Computed values

Calculations on LaAs2P (Pm, monoclinic) with r²SCAN yield a rms displacement along one axis at 298 K (La) of 0.079 Å, a rms displacement along one axis at 298 K (As) of 0.097 Å and a rms displacement along one axis at 298 K (P) of 0.088 Å.